Task: estimate the r²SCAN result for NaC4N3 [R-3c].
Answer: total (electronic + ionic) dielectric constant 4.3

Task: estimate the r²SCAN+rVV10 result for KCuCl2 [C2/m].
Answer: total (electronic + ionic) dielectric constant 4.6

Q: What does r²SCAN+rVV10 give for Cu3KNa2Te3 [P-6m2, No. 187]?
A: The total (electronic + ionic) dielectric constant is 10.3.

Task: estimate the r²SCAN+rVV10 result for As3ClHg2 [C2/c, No. 15].
Answer: total (electronic + ionic) dielectric constant 20.4

Q: What does r²SCAN give for HfLuO6Ta [Pc, No. 7]?
A: The total (electronic + ionic) dielectric constant is 20.7.

Q: What does r²SCAN+D4 give for ZnCN2 [I-4m2]?
A: The total (electronic + ionic) dielectric constant is 6.7.

Task: estimate the r²SCAN+rVV10 result for CaCu4S4Sr [P-3m1, No. 164].
Answer: total (electronic + ionic) dielectric constant 12.2

Q: What does r²SCAN+rVV10 give for mercury sulfide (HgS) [Pnma, No. 62]?
A: The total (electronic + ionic) dielectric constant is 23.3.
When HgS (cinnabar, P3121) is measured, the static permittivity is 20 (at 1 MHz).

Q: What does r²SCAN give for FLuS [P4/nmm, No. 129]?
A: The total (electronic + ionic) dielectric constant is 16.1.

Q: What does PBEsol give for perovskite F3PdRb?
A: The total (electronic + ionic) dielectric constant is 27.5.

Q: What does r²SCAN+rVV10 give for lead carbonate (PbCO3) [R3m, No. 160]?
A: The total (electronic + ionic) dielectric constant is 30.1.
Experimentally, PbCO3 (Pnma) has a static permittivity of 18.6 (298 K, at 100 MHz).

Q: What does r²SCAN give for F2Li6MgMoO6 [Fm-3m, No. 225]?
A: The total (electronic + ionic) dielectric constant is 17.0.